Calculated properties

TmIrSn (P-62m) | r2SCAN | mean screening shift of Ir 4f7/2 0.28 eV